formula, space group, system, method, result
VFePd4, Pmmm, -, r2SCAN meta-GGA, unscreened free-carrier plasma energy ħω_p 4.42 eV; smallest principal value of unscreened ħω_p 2.93 eV; lowest plasmon energy ħω_pl 8.94 eV; −Re(ε)/Im(ε) at a wavelength of 633 nm 0.14; fraction of incident sunlight absorbed by an opaque specimen 34 %; luminous transmittance T_lum for a 10 nm thin film 13 %
aluminum thiophosphate, P222, -, r2SCAN+rVV10, effective mass of holes in the a direction 1.2 m_0; m_h* (∥ b) 1.9 m_0; hole effective mass along the c axis 4.7 m_0
GaLaOS2, Pbcm, -, r2SCAN meta-GGA, hole effective mass along the c axis 0.83 m_0; m_h* (∥ b) 1.3 m_0; effective mass of holes in the a direction 14 m_0
BaMg6Sn2, P4/mmm, -, r2SCAN meta-GGA, second-order elastic constant C11 78.5 GPa; second-order elastic constant C12 12.1 GPa; second-order elastic constant C13 30.3 GPa; second-order elastic constant C33 55.5 GPa; second-order elastic constant C44 31.3 GPa; second-order elastic constant C66 26.2 GPa
Fe8Co, I4/mmm, -, r2SCAN meta-GGA, ε_2 at 3 eV excluding the intraband (Drude) term 15; ε_2 at 5 eV excluding the intraband (Drude) term 5.8
CuFrO2, Cmcm, -, r2SCAN meta-GGA, electric field gradient V_zz at O -10.9 ×10²¹ V/m²; EFG asymmetry parameter η at the O site 0.10; O quadrupolar coupling constant C_Q (absolute value) 6.76 MHz; frequency of the uppermost O NQR line 2.03 MHz
AgAl2CuSe4, I-42m, -, r2SCAN meta-GGA, effective mass of electrons 0.17 m_0
BF4HgIn, C2/m, -, r2SCAN+rVV10, energy offset between the first and second valence bands 1.66 eV
CuSbTi, I4/mmm, -, r2SCAN meta-GGA, average Bader volume of Ti 11.6 Å³; average Bader volume of Cu 13.9 Å³; average Bader volume of Sb 26.2 Å³
ordered Zr1.5Ti0.5In, Cmmm, -, r2SCAN meta-GGA, mean atomic volume 21.5 Å³/atom
Ag2CsI4Na, I222, -, r2SCAN+rVV10, m_h* (∥ b) 0.47 m_0; effective mass of holes in the a direction 0.88 m_0; hole effective mass along the c axis 1.0 m_0
B3Ba3InO9, R-3, -, HSE06 hybrid DFT, calculated minimum vertical gap between the valence and conduction bands 5.62 eV; calculated fundamental gap including spin–orbit effects 5.46 eV
Ag2Ba5OPt, Cmc21, -, r2SCAN meta-GGA, calculated fundamental gap including spin–orbit effects 0.00 eV
Au2Pd5V, Pbam, -, r2SCAN meta-GGA, "resistivity × MFP, worst axis 21.2 ×10⁻¹⁶ Ω m²; charge-current spin polarization P_j -15 %"
Pd2Sr3, P4/mbm, -, r2SCAN meta-GGA, lightness in the CIE L*a*b* color space 76; redness (a*) -2; colour coordinate b* 4; chroma in the CIE L*a*b* colour space 5
CeNpAsO, P21, -, HSE06 hybrid DFT, calculated energy gap 0.00 eV
MoNiRuW, Pmmm, -, r2SCAN meta-GGA, ratio of absorption cross-section to particle volume for a small sphere suspended in water at wavelengths of 400 to 700 nm 7.8 μm²/μm³; ratio of absorption cross-section to particle volume for a small sphere suspended in water at wavelengths of 700 to 1350 nm 3.2 μm²/μm³
Ga3SnSr2, Fmmm, 119Sn Mössbauer spectrum, r2SCAN meta-GGA, isomer shift (IS) at the Sn site relative to CaSnO3 or SnO2 1.78 mm/s; Sn Mössbauer ΔE_Q 0.65 mm/s; electric field gradient V_zz at Sn -7.78 ×10²¹ V/m²; EFG asymmetry parameter η at the Sn site 0.10
EuH2O4Si, I-42d, -, r2SCAN meta-GGA, calculated minimum vertical gap between the valence and conduction bands 0.82 eV
ordered TaW0.5Mo1.5, Cmmm, -, r2SCAN meta-GGA, ratio of absorption cross-section to particle volume for a small sphere suspended in water at wavelengths of 400 to 700 nm 12 μm²/μm³; ratio of absorption cross-section to particle volume for a small sphere suspended in water at wavelengths of 700 to 1350 nm 4.2 μm²/μm³
CrGdO4Sr, I4mm, -, r2SCAN+U, effective mass of electrons in the (001) plane 1.6 m_0; electron effective mass along [001] 2.3 m_0
MgHfIr4Zn2, P4/mmm, -, r2SCAN meta-GGA, bulk modulus 210 GPa
Sr2Ni3AuSb4, P-4m2, -, r2SCAN meta-GGA, Sr 4d PDOS at E_F (states/eV/Sr atom) 0.25; Ni 3d PDOS at E_F (states/eV/Ni atom) 0.60; Au 5d PDOS at E_F (states/eV/Au atom) 0.11; Sb 5s PDOS at E_F (states/eV/Sb atom) 0.041; Sb 5p PDOS at E_F (states/eV/Sb atom) 0.37
Ag2Ba4N, I4/mmm, -, r2SCAN meta-GGA, ratio of absorption cross-section to particle volume for a small sphere suspended in water at wavelengths of 400 to 700 nm 25 μm²/μm³; ratio of absorption cross-section to particle volume for a small sphere suspended in water at wavelengths of 700 to 1350 nm 16 μm²/μm³